r2SCAN+rVV10 run on rubidium hafnium sulfide RbHfS2 (space group P63/mmc, hexagonal) finished: formation energy per atom = -1.68 eV per atom